[r2SCAN-D4//ωB97X-D3(BJ)] gaseous V(NtBu)I3, name: (tert-butylimido)triiodovanadium (remark: not checked against measurements; the double hybrid and the other functionals disagree; probably a little low, as the bonds to iodine come out too short): vertical electron affinity = 2.22 eV, anion vertical detachment energy = 2.89 eV
[ωB97M-V//ωB97X-D3(BJ)] gaseous MnH(CO)4, name: tetracarbonylhydridomanganese (remark: not checked against measurements): vertical electron affinity = 1.62 eV